Simulation summary

Formula & System & Functional & Remark & Result \\
\hline
bare hexagonal La2O3(0001) & ordered monolayer of C6H6O (R-OH → RO* + H*, R = phenyl, H* on a surface anion), 2.99 molecules per nm², 2 per cell & rev-vdW-DF2 & this kind of calculation missed its lab check; such changes were mostly too negative; includes a rearrangement of the surface & work function shift ΔΦ on coating (vacuum-level step, excluding band bending) -0.54 eV \\
unmodified copper (100) & ordered monolayer of the amine C10H6F17N (R-NH2 → RNH2*, R = 1H,1H,2H,2H-perfluorodecyl), packing density 2.63 molecules/nm², 1 per supercell & r2SCAN+rVV10 on rev-vdW-DF2 geometries & this kind of calculation missed its lab check; such changes were mostly too negative & coating-induced work function change -1.01 eV \\
bare tetragonal SrTiO3(001), TiO2-ended & ordered monolayer of the sulfonic acid C8H18O3S (R-SO3H → RSO3* + H*, R = octyl, H* on a surface anion), packing density 4.95 molecules/nm², 3 per supercell & optB88-vdW on rev-vdW-DF2 geometries & this kind of calculation missed its lab check; such changes were mostly too negative & work function shift ΔΦ on coating (vacuum-level step, excluding band bending) -0.35 eV \\
bare MgO(100) & ordered monolayer of C6H6O (R-OH → RO* + H*, R = phenyl, H* on a surface anion), 4.55 molecules per nm², 2 per cell & optB88-vdW on rev-vdW-DF2 geometries & this kind of calculation missed its lab check; such changes were mostly too negative; protons moved, so the layer isn't quite the equation's product & work function shift ΔΦ on coating (vacuum-level step, excluding band bending) 0.84 eV \\
bare Ta(110) & ordered monolayer of the phosphonic acid C8H19O3P (R-PO(OH)2 → RPO3* + H2, R = octyl), 3.72 molecules per nm², 2 per cell & r2SCAN+rVV10 on rev-vdW-DF2 geometries & this kind of calculation missed its lab check; such changes were mostly too negative & coating-induced work function change -2.56 eV \\
unmodified niobium (110) & ordered monolayer of the thiol C6H6S (R-SH → RS* + ½ H2, R = phenyl), packing density 4.34 molecules/nm², 2 per supercell & rev-vdW-DF2 & this kind of calculation missed its lab check; such changes were mostly too negative & coating-induced work function change -1.85 eV \\
β-Ga$_2$O$_3$, clean (010) surface & ordered monolayer of the carboxylic acid C13H26O2 (R-COOH → RCOO* + H*, R = dodecyl, H* on a surface anion), packing density 2.91 molecules/nm², 2 per supercell & optB88-vdW on rev-vdW-DF2 geometries & this kind of calculation missed its lab check; such changes were mostly too negative & work function shift ΔΦ on coating (vacuum-level step, excluding band bending) -1.51 eV \\
clean α-Al$_2$O$_3$(1-102) surface & ordered monolayer of the amine C12H27N (R-NH2 → RNH2*, R = dodecyl), packing density 4.11 molecules/nm², 1 per supercell & BEEF-vdW on rev-vdW-DF2 geometries & this kind of calculation missed its lab check; such changes were mostly too negative & work function shift ΔΦ on coating (vacuum-level step, excluding band bending) -2.17 eV \\
bare rutile TiO$_2$(110) & ordered monolayer of C6H6O (R-OH → RO* + H*, R = phenyl, H* on a surface anion), packing density 5.23 molecules/nm², 2 per supercell & r2SCAN+rVV10 on rev-vdW-DF2 geometries & this kind of calculation missed its lab check; sensitive to the slab's thickness; such changes were mostly too negative; not every molecule is bonded to the surface; protons moved, so the layer isn't quite the equation's product & work function shift ΔΦ on coating (vacuum-level step, excluding band bending) -1.30 eV \\
unmodified platinum (111) & ordered monolayer of the sulfonic acid C18H38O3S (R-SO3H → RSO3* + ½ H2, R = octadecyl), packing density 4.28 molecules/nm², 2 per supercell & rev-vdW-DF2 & this kind of calculation missed its lab check; such changes were mostly too negative; includes a rearrangement of the surface & coating-induced work function change -1.49 eV \\
unmodified silver (111) & ordered monolayer of the alcohol C10H5F17O (R-OH → RO* + ½ H2, R = 1H,1H,2H,2H-perfluorodecyl), packing density 2.78 molecules/nm², 1 per supercell & BEEF-vdW on rev-vdW-DF2 geometries & this kind of calculation missed its lab check; such changes were mostly too negative & coating-induced work function change 0.05 eV \\
unmodified gold (111) & ordered monolayer of the alkyne C12H5F17 (R-C≡CH → RCC* + ½ H2, R = 1H,1H,2H,2H-perfluorodecyl), packing density 3.43 molecules/nm², 1 per supercell & r2SCAN+rVV10 on rev-vdW-DF2 geometries & this kind of calculation missed its lab check; such changes were mostly too negative; without the herringbone reconstruction & coating-induced work function change -0.37 eV \\
unmodified rhodium (111) & ordered monolayer of the phosphonic acid C11H26NO3P (R-PO(OH)2 → RPO3H* + ½ H2, R = 11-aminoundecyl), packing density 3.22 molecules/nm², 1 per supercell & r2SCAN+rVV10 on rev-vdW-DF2 geometries & this kind of calculation missed its lab check; such changes were mostly too negative & coating-induced work function change -1.92 eV \\
unmodified rhenium (0001) & ordered monolayer of the carboxylic acid C11H5F17O2 (R-COOH → RCOO* + ½ H2, R = 1H,1H,2H,2H-perfluorodecyl), packing density 3.81 molecules/nm², 1 per supercell & BEEF-vdW on rev-vdW-DF2 geometries & this kind of calculation missed its lab check; such changes were mostly too negative & coating-induced work function change 0.44 eV \\
bare ZnO(10-10) in the wurtzite structure & ordered monolayer of the phosphonic acid C11H23O3P (R-PO(OH)2 → RPO3H* + H*, R = undec-10-enyl, H* on a surface anion), packing density 2.98 molecules/nm², 1 per supercell & rev-vdW-DF2 & this kind of calculation missed its lab check; such changes were mostly too negative & work function shift ΔΦ on coating (vacuum-level step, excluding band bending) -0.45 eV \\
unmodified aluminum (111) & ordered monolayer of the thiol C6HF5S (R-SH → RS* + ½ H2, R = pentafluorophenyl), packing density 4.15 molecules/nm², 2 per supercell & BEEF-vdW on rev-vdW-DF2 geometries & this kind of calculation missed its lab check; such changes were mostly too negative; a thicker slab binds a little more weakly & coating-induced work function change 1.20 eV \\
unmodified iridium (111) & ordered monolayer of C6H6O (R-OH → RO* + ½ H2, R = phenyl), packing density 4.49 molecules/nm², 2 per supercell & optB88-vdW on rev-vdW-DF2 geometries & this kind of calculation missed its lab check; such changes were mostly too negative; noisy by about 0.05 eV & coating-induced work function change -1.33 eV \\
bare Pd(111) & ordered monolayer of the phosphonic acid C12H27O3P (R-PO(OH)2 → RPO3H* + ½ H2, R = dodecyl), 4.36 molecules per nm², 2 per cell & BEEF-vdW on rev-vdW-DF2 geometries & this kind of calculation missed its lab check; r2SCAN+rVV10's magnetism here may be an artefact; such changes were mostly too negative; without spin, though the layer may be magnetic & coating-induced work function change -1.37 eV \\
bare rutile GeO$_2$(110) & ordered monolayer of the sulfonic acid C12H26O3S (R-SO3H → RSO3* + H*, R = dodecyl, H* on a surface anion), packing density 2.8 molecules/nm², 1 per supercell & rev-vdW-DF2 & this kind of calculation missed its lab check; sensitive to the slab's thickness; such changes were mostly too negative & work function shift ΔΦ on coating (vacuum-level step, excluding band bending) -2.14 eV \\
unfunctionalized AlN(10-10) & ordered monolayer of the thiol C12H10S (R-SH → RS* + H*, R = biphenyl-4-yl, H* on a surface anion), packing density 3.24 molecules/nm², 1 per supercell & r2SCAN+rVV10 on rev-vdW-DF2 geometries & this kind of calculation missed its lab check; such changes were mostly too negative & work function shift ΔΦ on coating (vacuum-level step, excluding band bending) -0.44 eV \\
bare RuAl(110) & ordered monolayer of the thiol C6HF5S (R-SH → RS* + ½ H2, R = pentafluorophenyl), 3.19 molecules per nm², 2 per cell & r2SCAN+rVV10 on rev-vdW-DF2 geometries & this kind of calculation missed its lab check; r2SCAN+rVV10's magnetism here may be an artefact; such changes were mostly too negative & coating-induced work function change 0.21 eV \\
bare rutile SnO$_2$(110) & ordered monolayer of the phosphonic acid C12H24F3O3P (R-PO(OH)2 → RPO3H* + H*, R = 12,12,12-trifluorododecyl, H* on a surface anion), packing density 2.33 molecules/nm², 1 per supercell & rev-vdW-DF2 & this kind of calculation missed its lab check; sensitive to the slab's thickness; such changes were mostly too negative; protons moved, so the layer isn't quite the equation's product & work function shift ΔΦ on coating (vacuum-level step, excluding band bending) -0.90 eV \\
bare monoclinic ZrO2(-111) & ordered monolayer of the thiol C11H25NS (R-SH → RS* + H*, R = 11-aminoundecyl, H* on a surface anion), 4.51 molecules per nm², 2 per cell & r2SCAN+rVV10 on rev-vdW-DF2 geometries & this kind of calculation missed its lab check; such changes were mostly too negative; protons moved, so the layer isn't quite the equation's product & work function shift ΔΦ on coating (vacuum-level step, excluding band bending) -0.27 eV \\